Simulation summary

ωB97X-D3(BJ) gives gaseous FeCl2(CO)4⁺ (doublet, cation of: tetracarbonyldichloroiron) a Fe-Cl distance (center to ligand) of 2.172 Å, a Fe-C distance (center to ligand) of 1.942 Å, a smallest C-Fe-C angle of 87 degrees, a largest C-Fe-C angle of 180 degrees, a C-Fe-Cl angle of 90 degrees and a Cl-Fe-Cl angle of 180 degrees.
ωB97X-D3(BJ) predicts that gaseous FeCl2(CO)⁺ (sextet, cation of: carbonyldichloroiron) has a Fe-Cl distance (center to ligand) of 2.064 Å, a Fe-C distance of 2.225 Å, a C-Fe-Cl angle of 114 degrees and a Cl-Fe-Cl angle of 132 degrees.